[ωB97M-V/SMD//B3LYP-D4] third transition state in the aqueous cleavage of the Si-Si bond of SiH2-Si on an edge of a ten-atom cage cut from silicon and capped with H, as on a (100) face (a cluster model of silicon) by F⁻ with NH4⁺, 3 further explicit waters, etchant at 1 mol/L, its parts already together, associative path; at this point: Si-O forms and H transfer: central Si atomic charge (IAO) = 0.94 e, IAO partial charge of the leaving silicon atom = -0.21 e, Wiberg bond index of the forming Si–O bond = 0.41
[ωB97M-V/SMD//B3LYP-D4] fourth intermediate in the aqueous cleavage of the Si-Si bond of SiF3-SiF3 (a cluster model of silicon) by F⁻, 3 further explicit waters, etchant at 1 mol/L, associative path; at this point: with the bond broken and a new group on the center: central Si atomic charge (IAO) = 2.06 e, IAO partial charge of the leaving silicon atom = 0.96 e, WBI(Si–O, new bond) = 0.67
[ωB97M-V/SMD//B3LYP-D4] fourth transition state in the aqueous cleavage of the Si-Si bond of SiH3-SiH3 (a cluster model of silicon) by F⁻, 1 further explicit water, etchant at 1 mol/L, associative path; at this point: H transfer: central Si atomic charge (IAO) = 1.06 e, IAO partial charge of the leaving silicon atom = -0.08 e
[ωB97M-V/SMD//B3LYP-D4] TS3 structure on the Si–Ge cleavage pathway of Si(GeH3)(SiH3)(OH)-GeH3 (a molecular model of SiGe) reacting with HF in water, 3 further explicit waters, etchant at 1 mol/L, associative path; at this point: 2 H transfers: central Si atomic charge (IAO) = 1.14 e, IAO partial charge of the leaving germanium atom = -0.13 e